Relaxed structures from a DFT study of N2O adsorbed on bare hexagonal La2O3(0001)

They can include metastable forms and reference structures, such as a clean host or a free molecule. Learned potentials proposed many of the starting structures, and made any amorphous part.

A slab (La36N2O55), relaxed in r2SCAN+rVV10 with the first 45 atoms held:
93
Lattice="11.7859 0 0 -5.893 10.2069 0 0 0 27" pbc="T T F"
O 1.963 1.134 5
O 5.891 1.134 5
O 9.82 1.134 5
O -0.001 4.536 5
O 3.927 4.536 5
O 7.856 4.536 5
O -1.966 7.938 5
O 1.963 7.938 5
O 5.891 7.938 5
La -0.001 2.267 5.603
La 3.928 2.267 5.603
La 7.856 2.267 5.603
La -1.965 5.67 5.603
La 1.963 5.67 5.603
La 5.892 5.67 5.603
La -3.93 9.072 5.603
La -0.001 9.072 5.603
La 3.928 9.072 5.603
O 3.926 0 7.106
O 7.855 0 7.106
O 11.784 0 7.106
O 1.962 3.402 7.106
O 5.891 3.402 7.106
O 9.819 3.402 7.106
O -0.002 6.805 7.106
O 3.926 6.805 7.106
O 7.855 6.805 7.106
La 1.96 1.131 8.585
La 5.888 1.131 8.585
La 9.817 1.131 8.585
La -0.005 4.533 8.585
La 3.924 4.533 8.585
La 7.853 4.533 8.585
La -1.969 7.936 8.585
La 1.96 7.936 8.585
La 5.888 7.936 8.585
O -0.004 2.265 9.241
O 3.924 2.265 9.241
O 7.853 2.265 9.241
O -1.968 5.668 9.241
O 1.96 5.668 9.241
O 5.889 5.668 9.241
O -3.933 9.07 9.241
O -0.004 9.07 9.241
O 3.924 9.07 9.241
O 1.96 1.13 11.021
O 5.891 1.133 11.03
O 9.815 1.131 11.027
O -0.002 4.535 11.03
O 3.923 4.533 11.026
O 7.853 4.531 11.027
O -1.97 7.937 11.023
O 1.96 7.934 11.028
O 5.89 7.937 11.027
La -0.003 2.264 11.681
La 3.921 2.264 11.683
La 7.854 2.265 11.683
La -1.969 5.67 11.681
La 1.963 5.669 11.687
La 5.886 5.668 11.682
La -3.931 9.072 11.68
La -0.006 9.069 11.683
La 3.923 9.067 11.683
O 3.921 0 13.155
O 11.781 0.004 13.161
O -1.964 3.4 13.164
O 1.958 3.383 13.157
O 5.884 3.405 13.169
O -0.016 6.811 13.159
O 3.936 6.801 13.153
O 7.857 6.799 13.162
O 1.962 10.198 13.168
La -0.011 4.528 14.649
La 5.893 7.936 14.649
La 1.959 1.133 14.665
La 5.888 1.135 14.663
La 9.82 1.127 14.666
La 3.936 4.527 14.672
La 7.855 4.534 14.666
La -1.971 7.934 14.663
La 1.949 7.95 14.674
O 1.958 5.662 15.241
O -0.006 2.266 15.273
O 3.925 2.263 15.269
O 7.855 2.265 15.262
O -1.966 5.665 15.27
O 5.893 5.673 15.268
O -3.933 9.071 15.262
O -0.014 9.078 15.262
O 3.933 9.064 15.268
O 2.192 7.478 17.617
N 2.898 6.544 17.775
N 3.574 5.658 17.92

A slab (La36N2O55), relaxed in r2SCAN+rVV10 with the first 45 atoms held:
93
Lattice="11.7859 0 0 -5.893 10.2069 0 0 0 27" pbc="T T F"
O 1.963 1.134 5
O 5.891 1.134 5
O 9.82 1.134 5
O -0.001 4.536 5
O 3.927 4.536 5
O 7.856 4.536 5
O -1.966 7.938 5
O 1.963 7.938 5
O 5.891 7.938 5
La -0.001 2.267 5.603
La 3.928 2.267 5.603
La 7.856 2.267 5.603
La -1.965 5.67 5.603
La 1.963 5.67 5.603
La 5.892 5.67 5.603
La -3.93 9.072 5.603
La -0.001 9.072 5.603
La 3.928 9.072 5.603
O 3.926 0 7.106
O 7.855 0 7.106
O 11.784 0 7.106
O 1.962 3.402 7.106
O 5.891 3.402 7.106
O 9.819 3.402 7.106
O -0.002 6.805 7.106
O 3.926 6.805 7.106
O 7.855 6.805 7.106
La 1.96 1.131 8.585
La 5.888 1.131 8.585
La 9.817 1.131 8.585
La -0.005 4.533 8.585
La 3.924 4.533 8.585
La 7.853 4.533 8.585
La -1.969 7.936 8.585
La 1.96 7.936 8.585
La 5.888 7.936 8.585
O -0.004 2.265 9.241
O 3.924 2.265 9.241
O 7.853 2.265 9.241
O -1.968 5.668 9.241
O 1.96 5.668 9.241
O 5.889 5.668 9.241
O -3.933 9.07 9.241
O -0.004 9.07 9.241
O 3.924 9.07 9.241
O 1.961 1.129 11.028
O 5.89 1.133 11.028
O 9.816 1.133 11.027
O -0.005 4.535 11.027
O 3.924 4.534 11.026
O 7.854 4.532 11.029
O -1.97 7.935 11.023
O 1.96 7.934 11.031
O 5.889 7.938 11.021
La -0.002 2.267 11.683
La 3.923 2.268 11.683
La 7.854 2.265 11.682
La -1.969 5.67 11.683
La 1.96 5.664 11.687
La 5.888 5.671 11.682
La -3.934 9.067 11.68
La -0.007 9.069 11.68
La 3.926 9.07 11.681
O -1.962 3.398 13.169
O 1.963 3.392 13.151
O 5.887 3.405 13.168
O -0.016 6.809 13.16
O 3.938 6.808 13.158
O 7.846 6.804 13.156
O -1.964 10.195 13.161
O 1.959 10.201 13.164
O 5.885 10.204 13.162
La 1.961 1.127 14.649
La 1.961 7.944 14.649
La 5.891 1.128 14.665
La 9.822 1.132 14.667
La -0.023 4.536 14.672
La 3.935 4.529 14.673
La 7.847 4.532 14.663
La -1.968 7.94 14.664
La 5.887 7.935 14.665
O 1.964 5.672 15.242
O 0.007 2.263 15.27
O 3.922 2.258 15.259
O 7.855 2.263 15.265
O -1.981 5.672 15.26
O 5.89 5.669 15.273
O -3.934 9.07 15.264
O -0.001 9.069 15.272
O 3.922 9.071 15.269
O 0.504 4.574 17.616
N 1.664 4.411 17.767
N 2.768 4.253 17.907

A slab (La36N2O55), relaxed in r2SCAN+rVV10 with the first 45 atoms held:
93
Lattice="11.7859 0 0 -5.893 10.2069 0 0 0 27" pbc="T T F"
O 1.963 1.134 5
O 5.891 1.134 5
O 9.82 1.134 5
O -0.001 4.536 5
O 3.927 4.536 5
O 7.856 4.536 5
O -1.966 7.938 5
O 1.963 7.938 5
O 5.891 7.938 5
La -0.001 2.267 5.603
La 3.928 2.267 5.603
La 7.856 2.267 5.603
La -1.965 5.67 5.603
La 1.963 5.67 5.603
La 5.892 5.67 5.603
La -3.93 9.072 5.603
La -0.001 9.072 5.603
La 3.928 9.072 5.603
O 3.926 0 7.106
O 7.855 0 7.106
O 11.784 0 7.106
O 1.962 3.402 7.106
O 5.891 3.402 7.106
O 9.819 3.402 7.106
O -0.002 6.805 7.106
O 3.926 6.805 7.106
O 7.855 6.805 7.106
La 1.96 1.131 8.585
La 5.888 1.131 8.585
La 9.817 1.131 8.585
La -0.005 4.533 8.585
La 3.924 4.533 8.585
La 7.853 4.533 8.585
La -1.969 7.936 8.585
La 1.96 7.936 8.585
La 5.888 7.936 8.585
O -0.004 2.265 9.241
O 3.924 2.265 9.241
O 7.853 2.265 9.241
O -1.968 5.668 9.241
O 1.96 5.668 9.241
O 5.889 5.668 9.241
O -3.933 9.07 9.241
O -0.004 9.07 9.241
O 3.924 9.07 9.241
O 1.962 1.13 11.028
O 5.887 1.133 11.031
O 9.818 1.13 11.027
O -0.005 4.535 11.028
O 3.924 4.533 11.026
O 7.855 4.533 11.021
O -1.97 7.935 11.023
O 1.962 7.936 11.029
O 5.888 7.938 11.029
La -0.001 2.266 11.683
La 3.921 2.268 11.688
La 7.854 2.267 11.68
La -1.971 5.669 11.68
La 1.961 5.666 11.683
La 5.891 5.666 11.682
La -3.931 9.069 11.684
La -0.006 9.068 11.68
La 3.924 9.071 11.683
O -0.002 0.005 13.169
O 1.954 3.405 13.153
O 5.902 3.41 13.158
O 9.816 3.396 13.162
O -0.009 6.811 13.16
O 3.93 6.798 13.167
O 7.851 6.794 13.156
O -1.967 10.191 13.161
O 1.957 10.206 13.165
La 5.897 1.128 14.649
La -0.007 4.536 14.649
La 1.954 1.116 14.675
La 9.821 1.135 14.666
La 3.926 4.546 14.672
La 7.852 4.533 14.665
La -1.964 7.935 14.663
La 1.958 7.94 14.665
La 5.885 7.932 14.664
O 3.932 2.269 15.243
O -0.001 2.277 15.272
O 7.854 2.263 15.27
O -1.968 5.667 15.263
O 1.954 5.67 15.258
O 5.89 5.669 15.274
O -3.935 9.057 15.259
O -0.003 9.073 15.273
O 3.923 9.072 15.264
O 2.243 1.541 17.605
N 2.676 2.628 17.764
N 3.086 3.664 17.912
